crystal; system; theory; remark; ε_11^S (static, ⊥ c); static dielectric constant parallel to c at constant strain, ε_∥^S
Na and Y co-doped wurtzite ZnO (16.7% and 16.7% of cation sites, respectively); stress-free, one quasi-random Zn32Na8Y8O48 cell; HSE06; not checked against measurements; 9.87; 13.90
Li and Y co-doped wurtzite ZnO (8.33% and 8.33% of cation sites, respectively); stress-free, one quasi-random Zn40Li4Y4O48 cell; LDA; not checked against measurements; 9.51; 11.83
wurtzite GaN with Be on 4.17% of the cation sites and Si on 4.17% of the cation sites; stress-free, one quasi-random Ga44Be2Si2N48 cell; PBEsol; not checked against measurements; 10.14; 11.23
hexagonal wurtzite GaN with 2.08% anion-site P doping; stress-free, Ga48PN47 cell; HSE06; not checked against measurements; 9.41; 10.46
wurtzite-type Zn0.67Mg0.33O containing Ga at 8.33% of cation sites and charge-balancing cation vacancies at 4.17% of cation sites; stress-free, one quasi-random Zn26Mg16Ga4O48 cell; r²SCAN+rVV10; not checked against measurements; 7.40; 9.17